Calculated properties

Q: What does PBEsol on HSE06 geometries give for a vacancy of Ga next to a vacancy of N in wurtzite GaN (P63mc) (charge +1, spin 1/2, about C1 symmetry, nucleus: Ga with 4 N at 1.94 to 1.95 Å, 3.5 Å from the atom with the most spin) (remark: the isotropic part lacks core polarization)?
A: The A_iso(⁶⁹Ga) is -8.78 MHz and the b(⁶⁹Ga) (axial hf term, A∥ = a + 2b) is 0.39 MHz.